First-principles data

bare W(110), surface W atom (bonded to 10 W, and to Cl and Ta of the adsorbate; 0.1 Å above the adsorbate-free surface's top heavy atom; one of 2 alike) beside intact adsorbed TaCl5, coverage 0.88 per nm² / PBEsol ΔSCF on r2SCAN+rVV10 geometries (remark: its lab check passed, but had no case like this; partly dissociated, with a bond stretched by over 18%; at best metastable, as a reacted form is lower) / W 4f7/2 core-level binding energy relative to EF (calibrated against one experimental peak): 31.31 eV / W 4f7/2 chemical shift referenced to the substrate's own W 4f7/2 line: -0.08 eV
bare Pt(111), W atom (in C4O4W; bonded to 4 C, and to 4 Pt of the surface) of the adsorbed product of the step W(CO)5* → W(CO)4* + CO* (earlier: W(CO)6 dissociates at its bond to CO), coverage 0.94 per nm² / PBEsol ΔSCF on r2SCAN+rVV10 geometries (remark: its lab check passed, but had no case like this; the program warned about the relaxation's electronic state; its calibration, in a metal, may not carry over; the product may have lower forms; less sure for a transition metal in a compound) / W 4f7/2 core-level binding energy relative to EF (calibrated against one experimental peak): 31.01 eV
adsorbate-free CoSi₂(111) cut to expose an intact Si-Co-Si sandwich layer, W atom (in Cl5W; bonded to 5 Cl, and to Co and Si of the surface) of reacted WCl6 (split into Cl5W (on Co and Si) and Cl (on Si)), surface concentration Γ = 0.91 nm⁻² / r2SCAN ΔSCF on r2SCAN+rVV10 geometries (remark: its lab check passed, but had no case like this; its calibration, in a metal, may not carry over; other products may be lower; less sure for a transition metal in a compound) / W 4f7/2 core-level binding energy relative to EF (calibrated against one experimental peak): 32.44 eV
Ge(100)-(2×1) slab with one SH at the same end of every dimer in a row and one H at the opposite end, W atom (in F5W; bonded to 5 F, and to S of the surface) of the adsorbed product of the step S-H* + WF6 → S-WF5* + HF, surface concentration Γ = 0.78 nm⁻² / r2SCAN ΔSCF on r2SCAN+rVV10 geometries (remark: its lab check passed, but had no case like this; its calibration, in a metal, may not carry over; the product may have lower forms; less sure, as electrons probably drifted into a level that the hole pulls down; functionals disagree widely; less sure for a transition metal in a compound) / W 4f7/2 binding energy (referenced to the vacuum level of the adsorbate-free surface, calibrated to one measured line): 40.40 eV
pristine (1̄11) facet of m-HfO₂, W atom (in Cl5W; bonded to 5 Cl, and to O of the surface) of reacted WCl6 (split into Cl5W (on Hf and O) and Cl (on Hf)), surface concentration Γ = 0.76 nm⁻² / PBEsol ΔSCF on r2SCAN+rVV10 geometries (remark: its lab check passed, but had no case like this; its calibration, in a metal, may not carry over; other products may be lower; less sure, as electrons probably drifted into a level that the hole pulls down; less sure for a transition metal in a compound) / W 4f7/2 binding energy (referenced to the vacuum level of the adsorbate-free surface, calibrated to one measured line): 40.58 eV
amorphous SiO₂ sandwiched between W(110) electrodes with 1.8 additional O atoms/nm², W atom (bonded to 1 O at 2.16 Å and 8 W at 2.63 to 3.20 Å; 3.2 Å from the defect's centre; in the electrode's outer plane) at a W vacancy (in the electrode's outer plane) in a stack / LAK ΔSCF on r2SCAN geometries (remark: atoms' shifts narrowly missed their lab check; one small model of the interface; the stack has a lower, rebuilt form) / Fermi-level-referenced W 4f7/2 binding energy (calibrated with one measured line): 30.94 eV / ΔEB(W 4f) relative to the electrode-interior average without the defect: -0.24 eV
bare, unpassivated (100) TiN, W atom (in C10H24N3W; bonded to 3 N, and to N of the surface) of the adsorbed product of the step W(NtBu)2(NMe2)2 → W(NtBu)2(NMe2)* + NMe2*, surface concentration Γ = 0.86 nm⁻² / RPBE ΔSCF on r2SCAN+rVV10 geometries (remark: its lab check passed, but had no case like this; its calibration, in a metal, may not carry over; the product may have lower forms; less sure for a transition metal in a compound) / W 4f7/2 core-level binding energy relative to EF (calibrated against one experimental peak): 32.42 eV